Computed values

At the transition-state theory on ωB97M-V//r2SCAN+rVV10 level, the reaction O-H* + Ru(tmm)(CO)3 → O-Ru(CO)3(tmm·H)* (Ru(tmm)(CO)3 = tricarbonyl(trimethylenemethane)ruthenium) at a full inhibitor layer of (3-aminopropyl)triethoxysilane (bound by APTES + H* → SiC7H18NO2* + C2H6O; 1.4 per nm²), less one molecule per cell, on OH-terminated amorphous SiO₂ (4.1 OH nm⁻²) (cell footprint 1.45 nm², gas pressure set to 10 Pa) (remark: not checked against measurements; from a constrained structure, not a true saddle; one patch of a glass that a learned potential made; the slab has a lower form; with estimated vibrations) shows an Arrhenius Ea of the reaction from the adsorbed state at 250 °C of 1.46 eV, a log10(k/s⁻¹) from the adsorbed state at 250 °C of -2.2, a common logarithm of the rate coefficient for the reverse process (per second) at 250 °C of -2.9 and a lg(rf / s⁻¹) per site, reverse reaction excluded, T = 250 °C of -8.9.
According to r2SCAN+rVV10, an isolated HfO₂(111) slab of 5 cation planes built from the cubic P-43m phase (adsorbate density 1 HF/44 Å² on each face) (remark: not checked against measurements; the film left that phase as it relaxed, and what it became depends on the search) has a layer-averaged bond length for cation layer 1 (layer 1 outermost, both faces averaged) of 2.115 Å, a layer-averaged bond length for cation layer 2 (layer 1 outermost, both faces averaged) of 2.145 Å and a layer-averaged bond length for cation layer 3 (layer 1 outermost, both faces averaged) of 2.147 Å.
According to r2SCAN+rVV10, a surface Si atom (bonded to 3 Si, and to B of the adsorbate; 0.3 Å below the adsorbate-free surface's top heavy atom) beside reacted BF3 (split into BF2 (on Si) and F (on Si)) on unpassivated silicon (100) in the p(2×2) tilted-dimer structure (adsorbed at an areal density of 0.85/nm²) (remark: other products may be lower) has a min. Si-Si bond distance of 2.36 Å, a largest bond length d(Si–Si) of 2.40 Å and a substrate–adsorbate bond distance d(Si–B) of 2.03 Å.
According to rev-vdW-DF2, the reaction Ru(CH2CHCHCH2)(PhEt)* → Ru(CH2CHCHCH2)* + PhEt* on Ru(0001) precovered with 3.8 NH per nm² (1.59 nm² cell, PhEt: ethylbenzene) (remark: this method missed its lab check on clean surfaces' barriers; the top lies below the separated reactants or products) has an activation energy from the adsorbed reactant of -0.02 eV and an energy of the activated complex relative to the reactant in the gas phase of -2.12 eV.
At the r2SCAN-D4//ωB97X-D3(BJ) level, the gas-phase electron–SnFBr collision process yielding the SnBr⁺ fragment ion, a neutral F atom and 2 free electrons (remark: not checked against measurements) shows a thermodynamic threshold energy at 0 K of 12.23 eV.
At the DFT (r2SCAN) level, a Zn atom (bonded to 4 O; 3.42 Å from the defect) at an O vacancy holding one H (charge +1; as H on metal; the missing O was bonded to 2 In, 1 Ga and 1 Zn; nearest metals Ga at 2.0 Å, In at 2.3 Å, Zn at 2.3 Å, In at 2.4 Å and Zn at 3.3 Å) in amorphous form of InGaZnO₄ (remark: not checked against measurements; a learned potential made the glass; without the cell's charged background, about 0.2 eV higher per unit of positive charge; with the core hole its sign may differ) shows a Zn 1s XPS binding energy shift (initial-state approximation) referenced to the mean of all Zn sites in the defect-free film of 0.10 eV and an initial-state chemical shift of the Zn 1s XPS binding energy from the same atom's defect-free value of 0.03 eV.
At the hybrid DFT (HSE06) level, the nitrogen dangling bond backed by two silicon atoms in the vicinity of the interface between a nitrided SiO₂ film and (110)-oriented silicon (0.3 Å into the amorphous SiO2 from interface 2, total charge +1, reaction: among the atoms of N-H + H on an anion, a step that breaks Si-Si, Si-H, Si-H and N-H and forms Si-N, Si-Si and H-H) (remark: one path at one site in one model; a more direct path may be much lower; not checked against measurements) shows an energy barrier from the initial state to the transition state of 1.89 eV and a barrier height for the reverse reaction of 1.55 eV.
According to transition-state theory on PBEsol with r2SCAN+rVV10's prefactor, a single W atom adsorbed at a close-packed step of Cu(100) (remark: the same calculation in r2SCAN+rVV10 missed its lab check on barriers; the adatom is metastable, as it's lower once it enters or rearranges the surface; functionals disagree on its spin; the prefactor is assumed, and may be tenfold off) has a terrace hopping rate per path at 25 °C of 190000 s⁻¹, a terrace hopping rate per path at 100 °C of 5e+06 s⁻¹, a terrace hopping rate per path at 250 °C of 2.1e+08 s⁻¹ and a terrace hopping rate per path at 400 °C of 1.7e+09 s⁻¹.
According to r2SCAN on r2SCAN+rVV10 geometries, a Cl atom (bonded to Ti, and to Ni of the surface) of intact adsorbed TiCl4 on bare Pnma-NiSi(010) (shortest cell edge along b) (adsorbed at an areal density of 0.89/nm²) (remark: the thin slab distorts; the surface is metastable, as it has a lower form; may be in another magnetic state; at best metastable, as a reacted form is lower) has a Bader atomic charge q(Cl) in the electronic ground state of -0.59 e, an atoms-in-molecules (AIM) charge on Cl with the core vacancy present and its charge counted of -0.04 e and a change in adsorbate Bader electron population from the ground state to the core-hole state (overestimates electron transfer) of 0.72.
At the transition-state theory on optB88-vdW//r2SCAN+rVV10 level, GaCl3 adsorbed on a full inhibitor layer of butanethiol (bound by BuSH → C4H9S* + ½ H2; 5.9 per nm²) on bare Mo(110) (1.54 nm² cell, gas at 10 Pa) (remark: not checked against measurements; with estimated vibrations) shows a log10 of the fractional coverage of physisorbed or chemisorbed intact molecules in equilibrium with the gas at 250 °C, not counting reactions of -8.3.
According to r2SCAN+rVV10, polar orthorhombic (Pca21) Hf0.5Zr0.5O2 with Mg on 3.12% of the cation sites and compensating vacancies on 1.56% of the O sites (clamped to the polar phase's (001) plane at +2% biaxial strain, in its own lowest orientation, one quasi-random Zr16Hf15MgO63 cell) has an effective coordination number of Mg of 5.1, an average bond distance of Mg to its bonded neighbors of 2.096 Å, an effective coordination number of Hf of 6.6, an average bond distance of Hf to its bonded neighbors of 2.135 Å, an effective coordination number of Zr of 6.5 and an average bond distance of Zr to its bonded neighbors of 2.150 Å.
According to PBE0-D3(BJ)//ωB97X-D3(BJ), the reactant complex of the gas-phase reaction Si(CH3)3(NHSi(CH3)3) + Si(NH2)(OSiH3)3 → Si(CH3)3(NHSi(OSiH3)3) + Si(CH3)3(NH2) (singlet; second reactant: a molecular model of an amino group on oxide; surface modeled: silicon oxynitride) (remark: not checked against measurements) has a H(298 K) − ΣH(free reactants, 298 K) of -35.8 kJ/mol.
At the rev-vdW-DF2 level, the formation of Al(N(CH₃)₂)3F* and TaF₄* from Al(N(CH₃)₂)3* and TaF₅* on the Al termination of Al₃Ta(110) (remark: this method missed its lab check; the barrier may be too low, as DFT didn't follow the whole path) shows an activation energy relative to the separately adsorbed reactants of 0.79 eV.
At the r2SCAN+rVV10 level, Mo in an interstitial position in alpha-arsenic(III) telluride in #12 (remark: this charge state isn't settled) shows a shortest Mo–As separation, defect charge +4 of 2.59 Å, a shortest Mo–As separation, defect charge +1 of 2.55 Å and a shortest Mo–As separation, defect charge 0 of 2.56 Å.
According to PBE0-D3(BJ)/SMD//B3LYP-D4, the aqueous cleavage of the Si-O bond of SiF3-OSiH3 (a cluster model of SiO2) by H2F3⁻ (3 further explicit waters, etchant at 1 mol/L, associative path) (remark: this method missed its lab check) has a ΔGRC relative to isolated reactants (T = 25 °C) of 29.3 kJ/mol, a G_rel of the 1st TS (forming Si–F bond, 25 °C, zero at separated reactants) of 33.6 kJ/mol, a Gibbs energy change from the separated reactants to the first intermediate (adduct) at 25 °C of -17.4 kJ/mol, a relative Gibbs energy of TS2 at 25 °C (forming Si–F bond, 3 H transfers, separated reactants = 0) of 13.6 kJ/mol, a G_rel of intermediate 2 (adduct, 25 °C, reference: reactants at infinite separation) of -19.2 kJ/mol and a Gibbs energy of the third reaction intermediate (adduct) minus the summed Gibbs energies of the individual reactants at 25 °C of -20.9 kJ/mol.
According to PBE0-D3(BJ)/SMD//B3LYP-D4, Ge-H bond scission by HF in GeH(GeH₃)(OH)-H (a Ge model cluster) in water (3 more waters included explicitly, 1 mol dm⁻³ etchant, proceeds directly with no adduct) (remark: this method missed its lab check) has a ΔGRC relative to isolated reactants (T = 25 °C) of 14.4 kJ/mol, a ΔG‡ vs. separated reactants (Ge–F formation, Ge–H cleavage, 4 H transfers, 25 °C) of 116.6 kJ/mol and a ΔG of the product complex vs. separated reactants (25 °C) of -4.3 kJ/mol.